DFT results

[BEEF-vdW] CaOs2B2 (Fddd), compare: mixture: DFT formation energy E_form (BEEF-vdW) = -0.218 eV/atom, formation energy uncertainty from the BEEF-vdW ensemble = 0.148 eV/atom, ensemble error estimate for the energy with respect to the mixture of competing phases = 65 meV/atom, fraction of the ensemble in which it is lower in energy than the mixture of competing phases = 19 %
[BEEF-vdW] OsTa4 (I4/m), compare: mixture: DFT formation energy E_form (BEEF-vdW) = -0.244 eV/atom, formation energy uncertainty from the BEEF-vdW ensemble = 0.015 eV/atom, ensemble error estimate for the energy with respect to the mixture of competing phases = 39 meV/atom, fraction of the ensemble in which it is lower in energy than the mixture of competing phases = 40 %
[BEEF-vdW] Nb3C2HS (P-3m1), compare: mixture: DFT formation energy E_form (BEEF-vdW) = -0.573 eV/atom, formation energy uncertainty from the BEEF-vdW ensemble = 0.141 eV/atom, ensemble error estimate for the energy with respect to the mixture of competing phases = 16 meV/atom, fraction of the ensemble in which it is lower in energy than the mixture of competing phases = 0.00 %
[BEEF-vdW] AlNZr2 (P63/mmc), compare: mixture: DFT formation energy E_form (BEEF-vdW) = -1.056 eV/atom, formation energy uncertainty from the BEEF-vdW ensemble = 0.131 eV/atom, ensemble error estimate for the energy with respect to the mixture of competing phases = 32 meV/atom, fraction of the ensemble in which it is lower in energy than the mixture of competing phases = 11 %